* Hg4Se3S (Cc): HSE06+D3(BJ) onset of strong absorption (10 per μm) 2.819 eV, refractive index at 589 nm 3.178, extinction coefficient at 589 nm 0.012, refractive index at 193 nm 1.504, extinction coefficient at 193 nm 2.104
* C22H15F2O6P (P1): HSE06+D3(BJ) (remark: doubtful) mean electron effective mass 6.67 electron masses